DFT results

A neutral yttrium vacancy defect (VY) (next to 3 As and 3 Te) in Y₈As₃Te₄Se [R-3m] (pure-element reservoirs, 32-atom supercell) was studied in LDA (remark: doubtful: it includes the strain energy of another functional's geometry), where its ΔE_f equals 2.82 eV. A neutral As-on-Ga antisite (site 1 of 4) in Ga9NAs8 [P31m] (36-atom cell, from the pure elements) was studied in optPBE-vdW (remark: doubtful: it includes the strain energy of another functional's geometry), where its ΔE_f equals 1.72 eV. A neutral copper interstitial (Cuᵢ) in Ga₆As₅Sb [Pm] (pure-element reservoirs, 48-atom supercell) was studied in LDA (remark: doubtful: it includes the strain energy of another functional's geometry), where its ΔE_f equals 1.82 eV. A neutral silver vacancy defect (VAg) (site 1 of 2) in CrAg₃S₄ [I-42m] (pure-element reservoirs, 32-atom supercell) was studied in HSE06 (remark: doubtful: it includes the strain energy of another functional's geometry), where its ΔE_f equals 1.30 eV. A neutral silicon vacancy defect (VSi) (next to 1 Ge, 1 Si and 2 Sn) in Sn₂Ge₁₁Si₃ [Pm] (pure-element reservoirs, 32-atom supercell) was studied in HSE06 (remark: doubtful: it includes the strain energy of another functional's geometry), where its ΔE_f equals 2.15 eV. The neutral nitrogen self-interstitial (Nᵢ) in ZrNbCN [P3m1] (pure-element reservoirs, 36-atom supercell) was studied in PBEsol, where its ΔE_f equals 2.65 eV. Within PET-MAD-S 1.6 (machine-learned potential), a neutral tin vacancy defect (VSn) in Ca₂SnGeSe₄ [P2/m] (pure-element reservoirs, 32-atom supercell) is found to have a ΔE_f of 1.11 eV. Within PET-OMat-S (machine-learned potential), a neutral platinum vacancy defect (VPt) (site 5 of 5) in Pt₅Cu₄ [P1] (supercell of 36 atoms, under platinum-rich conditions) is found to have a ΔE_f of 1.39 eV. Within HSE06, the neutral barium self-interstitial (Baᵢ) in NaBa₂Ta₃O₉ [P-3m1] (pure-element reservoirs, 30-atom supercell) (remark: doubtful: it includes the strain energy of another functional's geometry) is found to have a ΔE_f of 10.55 eV. Within PBEsol, a neutral oxygen interstitial (Oᵢ) in Hf₄C₃S [R-3m] (pure-element reservoirs, 32-atom supercell) is found to have a ΔE_f of -0.50 eV. Within r2SCAN, a neutral oxygen vacancy defect (VO) (site 3 of 3) in CaMg₃O₄ [Pmmm] (pure-element reservoirs, 32-atom supercell) is found to have a ΔE_f of 7.20 eV. Within PET-OMat-S (machine-learned potential), a neutral lanthanum vacancy defect (VLa) (site 2 of 2) in CaLa₂Se₄ [P2/m] (pure-element reservoirs, 28-atom supercell) is found to have a ΔE_f of 7.99 eV. A neutral yttrium-on-scandium antisite defect (YSc) (site 2 of 2) in Y₃Sc₂In₂N₇ [R3m] (pure-element reservoirs, 42-atom supercell) was studied in PET-OMat-S (machine-learned potential), where its ΔE_f equals 0.17 eV. Within LDA, a neutral zinc vacancy defect (VZn) (next to 4 S) in CdZn₃S₃Se [P3m1] (pure-element reservoirs, 32-atom supercell) (remark: doubtful: it includes the strain energy of another functional's geometry) is found to have a ΔE_f of 4.02 eV. A neutral palladium vacancy defect (VPd) in Zr₂PdCu₃In₂ [P-4m2] (pure-element reservoirs, 32-atom supercell) was studied in PBEsol, where its ΔE_f equals 1.61 eV. A neutral lithium vacancy defect (VLi) in RbLiCdS₂ [I-4m2] (pure-element reservoirs, 25-atom supercell) was studied in HSE06 (remark: doubtful: it includes the strain energy of another functional's geometry), where its ΔE_f equals 3.63 eV.